Task: estimate the HSE06 on r2SCAN+rVV10 geometries result for yttrium-doped tetragonal HfO2 (space group P42/nmc) with Y on 12.5% of its cation sites and compensating vacancies on 3.12% of its O sites (polar-phase (111) in-plane lattice, ε∥ = 0%, this phase in its lowest-energy epitaxial orientation, single quasirandom Hf28Y4O62 supercell) (remark: not checked against measurements; the tetragonal cell is distorted, and is tetragonal only on average).
Answer: highest filled level relative to the polar Pca21 film's (aligned at the anions) -0.02 eV and lowest empty level relative to the polar Pca21 film's (aligned at the anions) 0.60 eV

Q: What does HSE06 on r2SCAN+rVV10 geometries give for antipolar orthorhombic (Pbca) Hf0.5Zr0.5O2 (clamped to the polar phase's (011) plane at +3% biaxial strain, in its own lowest orientation, one quasi-random Hf16Zr16O64 cell) (remark: not checked against measurements)?
A: The highest filled level relative to the polar Pca21 film's (aligned at the anions) is -0.04 eV and the lowest empty level relative to the polar Pca21 film's (aligned at the anions) is -0.24 eV.

Task: estimate the HSE06 on r2SCAN+rVV10 geometries result for vacancy-compensated Ga-doped Hf0.5Zr0.5O2 (monoclinic, P21/c) with 12.5% Ga on cation sites and 3.12% vacancies on O sites (polar-phase (001) in-plane lattice, ε∥ = -2%, this phase in its lowest-energy epitaxial orientation, single quasirandom Hf14Zr14Ga4O62 supercell) (remark: not checked against measurements).
Answer: highest filled level relative to the polar Pca21 film's (aligned at the anions) -0.08 eV and lowest empty level relative to the polar Pca21 film's (aligned at the anions) -0.10 eV

Task: estimate the HSE06 on r2SCAN+rVV10 geometries result for antipolar orthorhombic (Pbca) Hf0.5Zr0.5O2 doped with 6.25 cat.% Er, charge-compensated by oxygen vacancies on 1.56% of the O sites (polar-phase (001) in-plane lattice, ε∥ = +2%, this phase in its lowest-energy epitaxial orientation, single quasirandom Hf15Zr15Er2O63 supercell) (remark: not checked against measurements; 4f levels left out).
Answer: highest filled level relative to the polar Pca21 film's (aligned at the anions) -0.08 eV and lowest empty level relative to the polar Pca21 film's (aligned at the anions) 0.12 eV

Q: What does HSE06 on r2SCAN+rVV10 geometries give for non-polar orthorhombic (Pbcn) HfO2 with Al on 12.5% of the cation sites and compensating vacancies on 3.12% of the O sites (clamped to the polar phase's (001) plane at 0% biaxial strain, in its own lowest orientation, one quasi-random Hf28Al4O62 cell) (remark: not checked against measurements; a more distorted form of the stress-free polar phase is lower)?
A: The highest filled level relative to the polar Pca21 film's (aligned at the anions) is -0.21 eV and the lowest empty level relative to the polar Pca21 film's (aligned at the anions) is -0.05 eV.

Task: estimate the HSE06 on r2SCAN+rVV10 geometries result for vacancy-compensated Be-doped ZrO2 (monoclinic, P21/c) with 3.12% Be on cation sites and 1.56% vacancies on O sites (polar-phase (001) in-plane lattice, ε∥ = -2%, this phase in its lowest-energy epitaxial orientation, single quasirandom Zr31BeO63 supercell) (remark: not checked against measurements).
Answer: highest filled level relative to the polar Pca21 film's (aligned at the anions) -0.03 eV and lowest empty level relative to the polar Pca21 film's (aligned at the anions) -0.03 eV

Task: estimate the HSE06 on r2SCAN+rVV10 geometries result for tetragonal (P42/nmc) Hf0.5Zr0.5O2 with Mg on 6.25% of the cation sites and compensating vacancies on 3.12% of the O sites (clamped to the polar phase's (001) plane at +2% biaxial strain, in its own lowest orientation, one quasi-random Hf15Zr15Mg2O62 cell) (remark: not checked against measurements; the tetragonal cell is distorted, and is tetragonal only on average).
Answer: highest filled level relative to the polar Pca21 film's (aligned at the anions) -0.09 eV and lowest empty level relative to the polar Pca21 film's (aligned at the anions) 0.34 eV

Q: What does HSE06 on r2SCAN+rVV10 geometries give for antipolar orthorhombic (Pbca) ZrO2 with Ti on 12.5% of the cation sites (clamped to the polar phase's (001) plane at 0% biaxial strain, in its own lowest orientation, one quasi-random Zr28Ti4O64 cell) (remark: not checked against measurements)?
A: The highest filled level relative to the polar Pca21 film's (aligned at the anions) is -0.10 eV and the lowest empty level relative to the polar Pca21 film's (aligned at the anions) is -0.13 eV.